First-principles data

With r²SCAN+rVV10, we obtain for Ba1 La1 Ni1 S3 (Cmcm) a stiffness coefficient c44 of 6.6 GPa, a stiffness coefficient c55 of 34.8 GPa and a stiffness coefficient c66 of 41.5 GPa.